zirconium(II) iodide (ZrI2), 2D form by r2SCAN → electron affinity (EA) 3.80 eV
PtPdSe2S2, 2D form, uniaxial strain εxx = +0.5%, x ∥ shortest lattice vector by PW91 (remark: doubtful) → electron affinity (EA) 4.53 eV